DFT (r2SCAN) predicts that CaPdH in P213 has a mass density of 5.37 g cm⁻³, an E_hull (compound itself excluded from the hull) of 262 meV atom⁻¹, an E_coh of 3.27 eV/atom and a DOS at the Fermi level of 0.13 per eV per atom. DFT (r2SCAN) predicts that RbAlTe2 in I-42d has a mass density of 4.03 g cm⁻³ and an E_coh of 3.16 eV/atom. r2SCAN+rVV10 predicts that BaPbO2 in C2/m has a mass density of 7.90 g cm⁻³ and an E_coh of 4.85 eV/atom. In the lab, Cd(OH)2 (hexagonal, P-3m1) shows a density of 4.79 g/cm³. r2SCAN+D4 predicts that Cd(OH)2 in Cmc21 has a mass density of 5.07 g cm⁻³ and an E_hull (compound itself excluded from the hull) of 26 meV atom⁻¹. r2SCAN+rVV10 predicts that Zr2P3Se in P4mm has a mass density of 5.59 g cm⁻³, an E_hull (compound itself excluded from the hull) of 30 meV atom⁻¹, an E_coh of 5.42 eV/atom and a DOS at the Fermi level of 0.18 per eV per atom. r2SCAN+rVV10 gives Nb2BCl2 in P-3m1 a mass density of 5.17 g cm⁻³, an E_hull (compound itself excluded from the hull) of 3 meV atom⁻¹, an E_coh of 5.76 eV/atom and a DOS at the Fermi level of 0.28 per eV per atom. DFT (r2SCAN) gives PtSn4 in Ccce a mass density of 9.29 g cm⁻³, an E_hull (compound itself excluded from the hull) of 43 meV atom⁻¹, an E_coh of 3.96 eV/atom and a DOS at the Fermi level of 0.29 per eV per atom. DFT (PBE) predicts that Li3Ga in Pm-3m has a mass density of 2.26 g cm⁻³, an E_hull (compound itself excluded from the hull) of 63 meV atom⁻¹, an E_coh of 2.03 eV/atom and a DOS at the Fermi level of 0.44 per eV per atom. DFT (r2SCAN) gives LuGaTe2 in Fd-3m a mass density of 6.87 g cm⁻³, an E_hull (compound itself excluded from the hull) of 113 meV atom⁻¹ and an E_coh of 3.90 eV/atom. r2SCAN+rVV10 predicts that Zr5Os in Cmcm has a mass density of 8.25 g cm⁻³, an E_hull (compound itself excluded from the hull) of 76 meV atom⁻¹, an E_coh of 6.54 eV/atom and a DOS at the Fermi level of 1.13 per eV per atom. DFT (PBEsol) gives RbSc3Bi2Te2 in R-3m a mass density of 6.27 g cm⁻³ and a DOS at the Fermi level of 0.19 per eV per atom. DFT (r2SCAN) predicts that LaCu4Ga in Cmmm has a mass density of 7.95 g cm⁻³, an E_hull (compound itself excluded from the hull) of 8 meV atom⁻¹, an E_coh of 4.00 eV/atom and a DOS at the Fermi level of 0.49 per eV per atom. r2SCAN+rVV10 gives Na2TlInBr4 in Amm2 a mass density of 4.81 g cm⁻³, an E_hull (compound itself excluded from the hull) of 32 meV atom⁻¹ and an E_coh of 2.94 eV/atom. DFT (r2SCAN) gives Cs4Cu2PdS6 in C2/m a mass density of 3.80 g cm⁻³ and an E_coh of 3.35 eV/atom. DFT (r2SCAN) predicts that CdZr(BO3)2 in R-3 has a mass density of 4.86 g cm⁻³, an E_hull (compound itself excluded from the hull) of -4 meV atom⁻¹ and an E_coh of 6.33 eV/atom. r2SCAN+rVV10 gives KHgBi in R3m a mass density of 6.60 g cm⁻³, an E_hull (compound itself excluded from the hull) of 51 meV atom⁻¹, an E_coh of 1.71 eV/atom and a DOS at the Fermi level of 0.05 per eV per atom. r2SCAN+rVV10 gives Ba3NbAs3O in Pnma a mass density of 4.89 g cm⁻³, an E_hull (compound itself excluded from the hull) of -49 meV atom⁻¹ and an E_coh of 4.88 eV/atom. DFT (r2SCAN) gives Ba3CaTi4O12 in Amm2 a mass density of 5.44 g cm⁻³, an E_hull (compound itself excluded from the hull) of 22 meV atom⁻¹ and an E_coh of 6.45 eV/atom. r2SCAN+rVV10 gives CsHgCl3 in P3221 a mass density of 4.74 g cm⁻³, an E_hull (compound itself excluded from the hull) of -9 meV atom⁻¹ and an E_coh of 2.59 eV/atom. DFT (r2SCAN) gives SrAsH in R3m a mass density of 4.05 g cm⁻³, an E_hull (compound itself excluded from the hull) of -14 meV atom⁻¹ and an E_coh of 3.21 eV/atom. r2SCAN+rVV10 gives Cs6Te2ClF in Fm-3m a mass density of 4.17 g cm⁻³, an E_hull (compound itself excluded from the hull) of 74 meV atom⁻¹ and an E_coh of 2.94 eV/atom. DFT (r2SCAN) predicts that MgBeSi in P4/nmm has a mass density of 2.28 g cm⁻³, an E_hull (compound itself excluded from the hull) of 109 meV atom⁻¹, an E_coh of 3.39 eV/atom and a DOS at the Fermi level of 0.18 per eV per atom. DFT (PBEsol) predicts that LuPd2Ge2 in I4/mmm has a mass density of 10.15 g cm⁻³ and a DOS at the Fermi level of 0.50 per eV per atom. DFT (PBE) predicts that La3PdAl3Ge2 in P-62m has a mass density of 6.03 g cm⁻³, an E_hull (compound itself excluded from the hull) of 16 meV atom⁻¹, an E_coh of 4.55 eV/atom and a DOS at the Fermi level of 0.48 per eV per atom. DFT (r2SCAN) gives Li3Tl2Pb in P-3m1 a mass density of 8.32 g cm⁻³, an E_hull (compound itself excluded from the hull) of -2 meV atom⁻¹, an E_coh of 2.23 eV/atom and a DOS at the Fermi level of 0.32 per eV per atom. DFT (r2SCAN) gives W2ReOs4BeB2 in Cmc21 a mass density of 18.35 g cm⁻³, an E_hull (compound itself excluded from the hull) of 178 meV atom⁻¹, an E_coh of 7.28 eV/atom and a DOS at the Fermi level of 0.61 per eV per atom. DFT (r2SCAN) gives Fe4GaB4 in Immm a mass density of 7.15 g cm⁻³, an E_hull (compound itself excluded from the hull) of 45 meV atom⁻¹, an E_coh of 5.33 eV/atom and a DOS at the Fermi level of 0.40 per eV per atom. DFT (r2SCAN) gives NiAs-type TiSe a mass density of 5.83 g cm⁻³, an E_hull (compound itself excluded from the hull) of 34 meV atom⁻¹, an E_coh of 4.85 eV/atom and a DOS at the Fermi level of 0.57 per eV per atom. r2SCAN+D4 gives LuO(OH)·H2O in P21 a mass density of 5.00 g cm⁻³ and an E_hull (compound itself excluded from the hull) of 39 meV atom⁻¹. Experimentally, BaGeO3 (hexagonal) has a density of 4.73 g/cm³. r2SCAN+rVV10 predicts that BaGeO3 in P-1 has a mass density of 5.01 g cm⁻³ and an E_coh of 5.46 eV/atom. DFT (PBEsol) gives SrTl3 in Pm-3m a mass density of 10.03 g cm⁻³ and a DOS at the Fermi level of 0.60 per eV per atom. r2SCAN+rVV10 gives Ta3WBC3 in Cmcm a mass density of 14.77 g cm⁻³, an E_hull (compound itself excluded from the hull) of -32 meV atom⁻¹, an E_coh of 8.53 eV/atom and a DOS at the Fermi level of 0.21 per eV per atom.